pristine (100) surface of TiN, reaction MoCl5 → MoCl4* + Cl* at a full inhibitor layer of phenylphosphonic acid (bound by PhPO3H2 → PC6H6O3* + ½ H2; 4.5 per nm²), less one molecule per cell,, 1.78 nm² of surface per supercell by r2SCAN+rVV10 (remark: not checked against measurements; from a constrained structure, not a true saddle; the top may be a constrained point on the way into the layer) → ΔE_TS (vs. separated reactants) -1.53 eV, ΔE_TS, inhibited minus uninhibited surface, each at its best site 4.10 eV
bare W(110), reaction Hf(NMe2)4 → C8H23HfN4* + H* (by C-H scission; Hf(NMe2)4 = tetrakis(dimethylamido)hafnium) at a full inhibitor layer of phenylphosphonic acid (bound by PhPO3H2 → PC6H6O3* + ½ H2; 2.0 per nm²), 1.48 nm² cell, gas at 10 Pa by transition-state theory on optB88-vdW//r2SCAN+rVV10 (remark: not checked against measurements; an unconfirmed saddle; assumes that the H is carried off; other bonds change too; the true top may be higher; with estimated vibrations) → common logarithm of the net per-site reaction rate in s⁻¹ at 150 °C, competition from other reactions ignored 4.1, common logarithm of the net per-site reaction rate in s⁻¹ at 250 °C, competition from other reactions ignored 3.7, common logarithm of the net per-site reaction rate in s⁻¹ at 350 °C, competition from other reactions ignored 2.2